DFT results

crystal  space group  case  theory  calculated widest gap near the Fermi level [eV]  calculated gap between filled and empty levels [eV]
antimony selenide  -  Hg replacing Sb in a sheet, 1 of 14 replaced  GGA-PBE  0.586  0.000
tetragonal YGe2NbO8  I-4, #82  -  GGA-PBEsol  2.884  2.884
rhombohedral sodium lithium tantalum oxide NaLiTa2O6  R3, #146  K replacing Na, 1 of 4 replaced  GGA-PBEsol  3.166  3.166
rhombohedral Ge7Si3  R3m, #160  -  HSE  1.038  1.038